According to r²SCAN, TaLiSeS (No. 186) has a splitting of the top two valence bands of 0.63 eV.

At the r²SCAN level, Ag2Mg6Y (No. 123) shows an average partial charge on yttrium by Bader partitioning of 1.69 e, an average partial charge on magnesium by Bader partitioning of 0.56 e and an average partial charge on silver by Bader partitioning of -2.54 e.

According to r2SCAN+rVV10, HgAg2SiTeS3 (No. 8) has a bulk modulus of 50 GPa.

At the r2SCAN+U+rVV10 level, CaCo4Te4O12Cl2 (No. 15) shows a bulk-to-shear modulus ratio of 1.97, a longitudinal sound velocity of 3.86 km s⁻¹, a transverse elastic wave velocity vt of 2.12 km s⁻¹, a vm of 2.37 km s⁻¹, a Debye characteristic temperature of 282 K and a lower limit of lattice thermal conductivity of 0.72 W m-1 K-1.